DFT results

Compound & Space group & System & Functional & Result \\
\hline
Co$_2$Te$_3$O$_8$ & C2/c & - & r²SCAN+U & phonon cutoff frequency 754 cm⁻¹; frequency of the uppermost LO branch as q → 0 751 cm⁻¹; average phonon frequency 335 cm⁻¹; θ$_D$ (from mean phonon frequency) 643 K; widest phononic band gap 12 cm⁻¹; zero-point vibrational energy (ZPVE) 62.4 meV/atom \\
Ba$_2$CrSbO$_6$ & Fm$\bar{3}$m & - & r²SCAN+U & vibrational Helmholtz energy A$_{vib}$ at 50 K 58 meV/atom; vibrational Helmholtz energy A$_{vib}$ at 100 K 56 meV/atom; vibrational Helmholtz energy A$_{vib}$ at 200 K 46 meV/atom; vibrational Helmholtz energy A$_{vib}$ at 298 K 28 meV/atom; vibrational Helmholtz energy A$_{vib}$ at 600 K -65 meV/atom; vibrational Helmholtz energy A$_{vib}$ at 1000 K -246 meV/atom \\
In2S5 & Cc & electrons & r²SCAN with spin–orbit coupling & Seebeck coefficient α for a doping density of 1e+18/cm³ at 900 K -509 μV K⁻¹; Seebeck coefficient α for a doping density of 1e+19/cm³ at 900 K -314 μV K⁻¹; Seebeck coefficient α for a doping density of 1e+20/cm³ at 900 K -142 μV K⁻¹ \\
ordered Ba$_{0.75}$Sr$_{0.25}$Te & Cmmm & at 600 K & r²SCAN+rVV10 & lattice thermal conductivity along the a axis 2.8 W/m·K; κ$_L$,b 2.6 W/m·K; lattice thermal conductivity along [001] 3.0 W/m·K \\
BaErCuS$_3$ & Cmcm & - & DFT-r2SCAN & rms atomic displacement of barium per Cartesian direction at 298 K 0.105 Å; rms atomic displacement of erbium per Cartesian direction at 298 K 0.082 Å; rms atomic displacement of copper per Cartesian direction at 298 K 0.112 Å; rms atomic displacement of sulfur per Cartesian direction at 298 K 0.088 Å \\
gamma′-GaSe & R$\bar{3}$m & n-type carriers & HSE06 with spin–orbit coupling & highest power factor normalised by the relaxation time at room temperature 19 ×10¹⁰ W/(m K² s); highest power factor normalised by the relaxation time at 600 K 52 ×10¹⁰ W/(m K² s); highest power factor normalised by the relaxation time at 900 K 87 ×10¹⁰ W/(m K² s) \\
C5H9N2O8Y & C2221 & - & r²SCAN+rVV10 and r²SCAN & main Raman peak position 79 cm⁻¹; area % of the strongest Raman peak 8; Raman efficiency (strongest line) 47 ×10⁻⁹ per cm per sr; Raman scattering efficiency integrated over the whole spectrum 590 ×10⁻⁹ per cm per sr; mean ε$_∞$ 2.48 \\
6H-perovskite Ba$_3$ZnRu$_2$O$_9$ & - & at 300 K & DFT-r2SCAN & upper cut-off frequency enclosing 50% of the integrated spectral thermal conductivity κ(ω) for 100 nm grains 63 cm⁻¹; upper cut-off frequency enclosing 90% of the integrated spectral thermal conductivity κ(ω) for 100 nm grains 267 cm⁻¹ \\